formula	symmetry	case	method	remark	formation energy [eV]
tetragonal Ca2Pd4CuAs3	No. 115	neutral v(Pd) defect (site 1 of 3), 30-atom simulation cell, with respect to the elemental phases	BEEF-vdW	doubtful: it includes the strain energy of another functional's geometry	0.72
orthorhombic RuCo2PtAl4	No. 65	neutral Pt(Ru) defect, 32-atom simulation cell, with respect to the elemental phases	DFT (PBEsol)	-	-0.28
cubic ZrPd3	No. 221	neutral v(Zr) defect, 32-atom cell, Pd-rich growth conditions	PET-OMat-S (machine-learned potential)	-	-0.35
cubic Ni6In2N	No. 225	neutral v(N) defect, 36-atom simulation cell, with respect to the elemental phases	PET-OMat-S (machine-learned potential)	-	0.52
tetragonal CoAl2	No. 123	neutral Co(i) defect, 24-atom cell, Al-rich growth conditions	DFT (PBEsol)	-	0.42
rhombohedral Zn2In3AlO8	No. 166	neutral Al(Zn) defect, 28-atom simulation cell, with respect to the elemental phases	hybrid DFT (HSE06)	doubtful: it includes the strain energy of another functional's geometry	-1.27
tetragonal ordered Hf0.5Ti0.5Rh3	No. 123	neutral Ti(Hf) defect, 32-atom simulation cell, with respect to the elemental phases	vdW-DF-cx	doubtful: it includes the strain energy of another functional's geometry	0.45
rock-salt LaSb	-	neutral v(Sb) defect, 32-atom cell, Sb-rich growth conditions	hybrid DFT (HSE06)	doubtful: it includes the strain energy of another functional's geometry	3.40
tetragonal Ba2MgPd4Sb3	No. 115	neutral B(i) defect, 30-atom simulation cell, with respect to the elemental phases	optB88-vdW	doubtful: it includes the strain energy of another functional's geometry	2.48
BaNi3Ge2	P63/mmc	neutral Ni vacancy (12-fold site), 36-atom cell, from the pure elements	DFT (PBEsol)	-	0.87
tetragonal BaMg4GeSi2	No. 123	neutral Mg(Ge) defect, 32-atom simulation cell, with respect to the elemental phases	DFT (PBEsol)	-	2.22
Nb6RhAu	Pm-3	neutral Rh-on-Au antisite, 32-atom cell, from the pure elements	r²SCAN+D3(BJ)	-	-0.64
AuGaTe2	P1	neutral Te vacancy (site 4 of 4), 32-atom cell, from the pure elements	r²SCAN+D3(BJ)	-	1.44
Ti2VB2	P4/mbm	neutral He interstitial, 30-atom cell, from the pure elements	DFT (PBEsol)	-	2.90
monoclinic Ca2Pd3Sb2	No. 12	neutral Sb(Ca) defect, 28-atom simulation cell, with respect to the elemental phases	hybrid DFT (HSE06)	doubtful: it includes the strain energy of another functional's geometry	1.69
Mg6CuGa2	P-62m	neutral Mg vacancy (12-fold site), 27-atom cell, from the pure elements	hybrid DFT (HSE06)	doubtful: it includes the strain energy of another functional's geometry	0.96
monoclinic CdSn6ZnO8	No. 6	neutral v(Sn) defect (site 2 of 6), 32-atom simulation cell, with respect to the elemental phases	HSE06+D3(BJ)	doubtful: it includes the strain energy of another functional's geometry	1.92
orthorhombic AuTlSb	No. 33	neutral Tl(Sb) defect (site 2 of 2), 24-atom simulation cell, with respect to the elemental phases	DFT (PBEsol)	-	0.55
Pb2CdSnS4	Pmm2	neutral S vacancy (site 2 of 4), 32-atom cell, from the pure elements	r²SCAN+rVV10+SOC	doubtful: it includes the strain energy of another functional's geometry	2.56
SnWMoS6	-	neutral S vacancy (next to 1 Sn and 2 W) in a sheet, 27-atom cell, from the pure elements	hybrid DFT (HSE06)	doubtful: it includes the strain energy of another functional's geometry	2.19
tetragonal Co3Pd	No. 123	neutral B(i) defect, 32-atom cell, Pd-rich growth conditions	OFR2	doubtful: it includes the strain energy of another functional's geometry	-0.14
orthorhombic TiRhPdCu	No. 47	neutral Ti(Cu) defect, 32-atom simulation cell, with respect to the elemental phases	DFT (PBEsol)	-	0.35
Re3P4	P-1	neutral P vacancy (next to 5 Re), 35-atom cell, Re-rich	TM	doubtful: it includes the strain energy of another functional's geometry	2.79
MgPd2Au5	Pbam	neutral Mg-on-Pd antisite, 32-atom cell, from the pure elements	MACE-MPA-0 (machine-learned potential)	-	-0.78